First-principles data

According to PBEsol, Pt3Al (P4/mbm) has a density of states within about 0.4 eV of the Fermi level of 0.525 states/eV per atom.
According to LDA (VWN), NbSiSb (P4/nmm) has a density of states within about 0.4 eV of the Fermi level of 0.238 states/eV per atom.
At the TM level, MgLa2YO (P4/mmm) shows a density of states within about 0.4 eV of the Fermi level of 0.858 states/eV per atom.
At the r2SCAN level, a neutral Cr-site vacancy (site 2 of 3) in NbCrCo (Amm2) (36-atom cell) shows a density of states within about 0.4 eV of the Fermi level of 1.170 states/eV per atom.
According to PBEsol, Ti5Co3 (P4/mmm) has a density of states within about 0.4 eV of the Fermi level of 0.979 states/eV per atom, a spin polarisation near the Fermi level of 0.54 % and a largest spin moment on one atom of 0.450 μB.
According to HSE06, Ca on the Sr site (4-fold site) in Sr3Mg2 (P4/mbm) (1 in 18) has a density of states within about 0.4 eV of the Fermi level of 0.832 states/eV per atom.
According to r²SCAN+SOC, Ti on the Mo site in MoN (P3m1) (1 in 18) has a density of states within about 0.4 eV of the Fermi level of 0.518 states/eV per atom.
According to r2SCAN, a neutral V vacancy (14-fold site) in V6Ni7 (R-3m) (52-atom cell) (remark: doubtful) has a density of states within about 0.4 eV of the Fermi level of 1.011 states/eV per atom, a spin polarisation near the Fermi level of 8.59 %, a net spin moment of the cell of 15.62 μB and a largest spin moment on one atom of 2.002 μB.
According to SG4, Mg2Pt5Sb (Pbam) has a density of states within about 0.4 eV of the Fermi level of 0.363 states/eV per atom.
According to AM05, a sheet of Ta5Se2 has a density of states within about 0.4 eV of the Fermi level of 0.646 states/eV per atom.
At the HSE06 level, Ag on the Ir site in Ir4Cu (I4/m) (6.25% Ag) (remark: doubtful: the k-mesh, or the interpolation on it, may be too coarse) shows a density of states within about 0.4 eV of the Fermi level of 0.584 states/eV per atom.
At the optPBE-vdW level, Ti8CN3 (P-4m2) shows a density of states within about 0.4 eV of the Fermi level of 0.560 states/eV per atom.